compound & space group & theory & result \\
\hline
NiVF6 & P-1 & r2SCAN+U & mean Bader basin volume (Ni) 8.6 Å³; mean Bader basin volume (V) 6.5 Å³; mean Bader basin volume (F) 13.5 Å³ \\
Pt9Zn2In & P4/mmm & r²SCAN & interband ε2 (3 eV) 14; interband ε2 (5 eV) 5.1 \\